Task: estimate the WC result for a substitutional chlorine impurity at the selenium site in lithium indium selenide (LiInSe2) [I41/amd, no. 141] (1-in-16 replacement) (remark: doubtful: it includes the strain energy of another functional's geometry).
Answer: energy of substitution -1.45 eV

Task: estimate the GGA-PBEsol result for Si substituting for C (site 4 of 4) in Ti4Ta3NbC8 [P-1] (1 in 16).
Answer: energy of substitution 3.29 eV

Q: What does r²SCAN give for a substitutional silicon impurity at the phosphorus site in Rb2Mg3GeP4 [C222, no. 21] (1-in-16 replacement)?
A: The energy of substitution is 2.46 eV.

Q: What does PET-OMat-S (machine-learned potential) give for Pb substituting for As in a sheet of AsP (1 in 16)?
A: The energy of substitution is 0.53 eV.

Task: estimate the rVV10 result for Al substituting for Ti (site 1 of 2) in HfTi4Se8Te2 [P-3m1] (1 in 12).
Answer: energy of substitution 1.59 eV

Q: What does OFR2 give for Ta substituting for Ti in TiCoPtAl [I-4m2] (1 in 8) (remark: doubtful: it includes the strain energy of another functional's geometry)?
A: The energy of substitution is 1.15 eV.

Task: estimate the r²SCAN result for Pb substituting for In (6-fold site) in In3S4 [I41/amd] (1 in 12).
Answer: energy of substitution -0.12 eV

Task: estimate the r²SCAN result for a substitutional tin impurity at the antimony site in Ba2SbTe5 [I4mm, no. 107] (1-in-4 replacement) (remark: doubtful).
Answer: energy of substitution -0.23 eV